r2SCAN with a full core hole run on am-In2O3, O atom (neighbours In at 2.08 Å (which has 5 O), In at 2.12 Å (3 O), In at 2.15 Å (6 O); 2.79 Å from the defect) at an O vacancy (charge 0; the missing O was bonded to 3 In; nearest metals In at 1.8 Å, In at 2.0 Å, In at 2.6 Å, In at 3.5 Å and In at 3.8 Å) (remark: such values missed their lab check; a learned potential made the glass; the structure isn't a minimum in HSE06) finished: O K-edge absorption onset shift relative to the same atom without the defect = -0.38 eV, O K-edge absorption centroid shift relative to the same atom without the defect = 0.14 eV
HSE run on GaAs, Ga-on-As antisite defect neighboring a Ga-on-As antisite defect, charge state +1, total spin 1/2, point group approx. Cs (remark: the ground state is unsure) finished: spin population summed over all As atoms = 0.39 electrons, spin population summed over all Ga atoms = 0.61 electrons
rev-vdW-DF2 run on amorphous SiO2 with 4.1 OH per nm², band of the symmetric N-C stretch of CH3 bonded to N (mixed with the Si-O stretch of OH bonded to Si; Si-N stretch of N bonded to two C and Si; the lower in wavenumber of 2 such; one mode per cell) at the reacting site after the step O-H* + SiMe2(NMe2)2 → O-SiMe(NMe2)2* + CH4, 1.5 nm² cell (remark: one small patch, and a learned potential made the glass; the product may have lower forms) finished: average length of the stretching bonds = 1.477 Å
optB88-vdW on rev-vdW-DF2 geometries run on (111) face of bare nickel, ordered monolayer of the alkyne C14H26 (R-C≡CH → RCC* + ½ H2, R = dodecyl), packing density 3.85 molecules/nm², 1 per supercell (remark: not checked against measurements; uncertain by about 0.2 μB) finished: change in slab spin moment due to the molecular overlayer (ferromagnetic state) = -1.3 μB per molecule
rev-vdW-DF2 run on bare (100) surface of TiN, ordered monolayer of the thiol C11H25NS (R-SH → RS* + ½ H2, R = 11-aminoundecyl), packing density 3.74 molecules/nm², 1 per supercell (remark: this kind of calculation missed its lab check; such changes were mostly too negative) finished: work function difference (coated minus uncoated) = 1.59 eV
RPBE on r2SCAN geometries run on rearranged form of fluorinated β-Ga2O3(010), with terminal F and bridging F, recoil ejection of GaF from the surface, outward-normal kick to the whole GaF group incl. shared ligands, 2 Ga-O, 3 Ga-F and 1 F-Ga bonds to the surface, Ga 1.57 Å below the highest atom, 1.37 nm² cell, 0 K (remark: not checked against measurements) finished: unrelaxed removal energy of neutral GaF (all atoms fixed) = 8.00 eV
r2SCAN+rVV10 run on 3/4-ML Cl-covered GaN(0001) (ML = one Cl per top Ga), etch step *GaCl + *N + HF(g) + H2O(g) → *GaCl-F + *N-H + H2O(g), where F is shared with Ga and Ga (HF splitting its H-F bond over GaCl and N, with H2O as the proton's relay), four-coordinate nitrogen site, initial bond distances to gallium 1.93, 1.94, 1.95 and 1.98 Å, 1.05 nm² cell (remark: other bonds change too; the polar slab has an unscreened field; the saddle covers only a later part of the step) finished: zero-point vibrational energy correction to the barrier from the adsorbed state = -0.10 eV, zero-point correction to the apparent activation barrier, measured from the separated reactants = 0.07 eV
r2SCAN with a full core hole run on amorphous In-Ga-Zn oxide (In:Ga:Zn = 2:2:1), O atom (neighbours Zn at 1.89 Å (which has 4 O), In at 2.03 Å (5 O), In at 2.17 Å (6 O)), defect-free, quenched sample 6, 1 eV broadening, energy scale calibrated to ZnO's measured peak (remark: not checked against measurements; a learned potential made the glass) finished: O K-edge absorption cross section at the 1st of 3 peaks = 0.78 Mb, O K-edge XANES peak height (absolute cross section, 2nd of 3 peaks) = 1.02 Mb, O K-edge XANES peak cross-section (peak 3 of 3) = 0.44 Mb
RPBE on rescaled r2SCAN geometries run on Pd2Si (space group No. 189), V_Pd–B complex, lowest-energy Pd site, B coordinated by 2 Si and 4 Pd, vacancy formation energy included, B from B2H6 releasing H2, Pd referenced to the pure element (remark: not checked against measurements; a site further from the vacancy may bind it more) finished: energy of solution ΔE_sol (ZPE not included) = 2.62 eV, solution energy including r2SCAN zero-point energy = 2.27 eV
r2SCAN+rVV10//rev-vdW-DF2 run on dissociation of adsorbed Al(CH3)3I into adsorbed Al(CH3)3 and I on the C-covered, Al-terminated Al3Ta(110) surface (8.6 C nm⁻²), 1.4 nm² surface supercell (remark: the same calculation in rev-vdW-DF2 missed its lab check on clean surfaces' barriers; the layer has a lower arrangement that the search missed; the surface itself rearranges; counts from the reactant's rearranged layer; may include a further rebuilding of the surface; the saddle is mainly another motion than the bond's breaking; the clean surface's value is doubtful) finished: ΔETS relative to the clean surface (gas-phase reference for both) = -1.37 eV
ωB97X-D3(BJ) run on transition state of the gas-phase protolysis Ni(Me-amd)2 + N2H4 → Ni(Me-amd)(NH2NH) + HMe-amd, singlet path; HMe-amd: N,N'-dimethylacetamidine, Me-amd: N,N'-dimethylacetamidinate finished: breaking Ni–N bond length = 1.93 Å, Mayer bond index of the breaking Ni···N bond = 0.58, breaking H–N bond length = 1.33 Å, Mayer bond index of the breaking H···N bond = 0.49, r_Ni–N (forming bond) = 1.89 Å, Mayer bond order of the developing nickel–nitrogen bond = 0.75
HSE06 on r2SCAN geometries run on amorphous InGaZnO4 quenched at 3 K/ps, O atom (neighbours Ga at 1.92 Å (which has 3 O), In at 2.22 Å (6 O), In at 2.24 Å (5 O), In at 2.24 Å (5 O); 2.85 Å from the defect) at an O vacancy holding one H (charge 0; as H on metal; the missing O was bonded to 3 Ga; nearest metals Ga at 1.7 Å, Ga at 1.9 Å, Ga at 2.2 Å, Ga at 3.0 Å and Zn at 3.4 Å) (remark: a learned potential made the glass; this form is never the stable one in HSE06) finished: s-channel spin population in the atom's projector augmented-wave sphere = 0.004 electrons, p-projected spin density integrated over the atomic PAW sphere = 0.043 electrons
DD-RSH-CAM run on normal spinel MgAl2O4, Sc replacing Mg (remark: this method missed its lab check on levels) finished: emission bandwidth at 300 K for hole capture by a center of charge 0 = 0.85 eV
HSE run on amorphous HfO2 on amorphous In3GaZn2O8, O atom (bonded to 1 Zn at 1.98 Å and 3 Hf at 2.06 to 2.55 Å; 2.1 Å from the defect's centre; 1.8 Å into the amorphous HfO2 from the interface) at an O vacancy (charge 0; 0.1 Å into the amorphous HfO2 from the interface) in a stack (remark: one small model of the interface) finished: ground-state intrinsic atomic orbital (IAO) charge on the oxygen atom = -0.88 e
r²SCAN run on cubic Y2O3, Mn replacing Y, Y site surrounded by 6 O atoms averaging 2.28 Å away, m_tot(q = +1) = 3 μB, m_tot(q = 0) = 4 μB (remark: the host also self-traps holes; such energies were too low in their lab check) finished: vertical photoluminescence energy for hole capture at charge 0 = 0.38 eV, E_abs for hole photoemission to the valence band from q = +1 (vertical) = 3.31 eV
HSE06 on r2SCAN geometries run on amorphous InZnO_x (In/Zn = 5/1), O atom (bonded to 3 In at 2.06 to 2.13 Å), quenched, defect-free, sample ID 6 (remark: such values missed their lab check; a learned potential made the glass) finished: ¹⁷O quadrupole coupling constant (C_Q) = 4.08 MHz
r2SCAN+rVV10 on rescaled r2SCAN geometries run on OsAl (space group No. 221), V_Os–I complex, I with 8 Al and 6 Os neighbors, including Os vacancy formation, chemical potentials from gaseous I2 for I and the pure element for Os (remark: not checked against measurements) finished: energy of solution ΔE_sol (ZPE not included) = 4.23 eV, solution energy including r2SCAN zero-point energy = 4.25 eV
binary-encounter-Bethe (BEB) theory on G0W0 levels//ωB97X-D3(BJ) run on gaseous MoCp2(OMe), name: bis(cyclopentadienyl)(methoxo)molybdenum (remark: not checked against measurements) finished: total ionization cross section at an incident electron energy of 50 eV = 35.4 Å², total ionization cross section at an incident electron energy of 70 eV = 37.0 Å², total ionization cross section at an incident electron energy of 100 eV = 35.7 Å², total ionization cross section at an incident electron energy of 200 eV = 28.1 Å², total ionization cross section at an incident electron energy of 500 eV = 16.4 Å², total ionization cross section at an incident electron energy of 1000 eV = 9.93 Å²
HSE run on zincblende Si0.5Ge0.5, Ag replacing Si, an ordered alloy, charge 0, spin 1/2, about Cs symmetry, nucleus: Ge with 3 Si at 2.35 to 2.40 Å and 1 Ag at 2.51 Å, 4.02 Å from the atom with the most spin (remark: not the lowest state that a search found; not HSE06's ground state; may be spin-contaminated; sensitive to the k-mesh) finished: spin density integrated over the atom's Voronoi cell = -0.228 electrons, net s-electron spin within the atom's projector augmented-wave sphere = -0.017 electrons, p-projected spin magnetization within the atom's PAW sphere = -0.129 electrons, d-orbital spin population in the atom's PAW sphere = 0.004 electrons
r²SCAN run on β-Si3N4, C replacing Si neighboring a N monovacancy, N site type: 3 × Si at mean 1.74 Å, spin polarization 0 μB at q = -1 and 1 μB at q = -2, metastable minimum used for q = -1 (remark: such values missed their lab check) finished: relaxation energy in charge state -1, from the equilibrium geometry of charge state -2 = 0.80 eV, electron–phonon coupling strength (Huang–Rhys factor) in charge state -1, from the geometry of charge state -2 = 9.8, energy of the effective phonon mode at charge -1, 1D configuration coordinate for the -1/-2 transition = 73 meV, relaxation energy in charge state -2, from the equilibrium geometry of charge state -1 = 0.82 eV, electron–phonon coupling strength (Huang–Rhys factor) in charge state -2, from the geometry of charge state -1 = 10, energy of the effective phonon mode at charge -2, 1D configuration coordinate for the -1/-2 transition = 74 meV
PBE0-D3(BJ)/SMD//B3LYP-D4 with 12 explicit outer waters run on aqueous half-reaction [Co(C10H12N2O8)]⁻ + H2O + e⁻ ⇌ [Co(C10H12N2O8)(H2O)]²⁻, ligand, in any protonation state: ethylenediaminetetraacetate (remark: the method's mean absolute error on like measurements is 0.19 V) finished: standard electrode potential vs SHE = 0.74 V
TASK on r2SCAN geometries run on InAs (space group F-43m) doped with 5.6×10²⁰ cm⁻³ Sc occupying 3.12% of the In sublattice, periodically arranged neutral impurities, cell dimensions from r2SCAN+rVV10 for the undoped crystal, no spin-orbit interaction (remark: not checked against measurements) finished: no. of free carriers per dopant (host conduction or valence band) = 0.00
HSE run on monoclinic ZrO2 (space group P21/c), Ta on Zr's site next to a vacancy of O, charge 0, spin 1/2, on the O site with 4 Zr at a mean 2.21 Å, about C1 symmetry, nucleus: Zr with 7 O at 2.04 to 2.27 Å, 3.58 Å from the atom with the most spin finished: spin density integrated over the atom's Voronoi cell = 0.005 electrons, net s-electron spin within the atom's projector augmented-wave sphere = 0.001 electrons, d-orbital spin population in the atom's PAW sphere = 0.003 electrons
r2SCAN+rVV10 run on HfF4(100) with one added HfF4 unit, reaction Hf(C2H5)4* → Hf(C2H5)4(g) at the added Hf atom (originally bonded to 6 F), surface unit cell of 1.52 nm² (remark: not checked against measurements) finished: E_des of the etch product = 1.48 eV